First-principles data

crystal; symmetry; method; remark; Pugh's ratio B/G; longitudinal sound velocity [km/s]; transverse sound velocity [km/s]; average sound velocity [km/s]; θ_D [K]; κ_min [W/(m K)]
PrCoAl4; Pmma; r2SCAN meta-GGA; metallic, and in good metals electrons carry most of the heat; 1.37; 6.26; 3.80; 4.20; 480; 1.1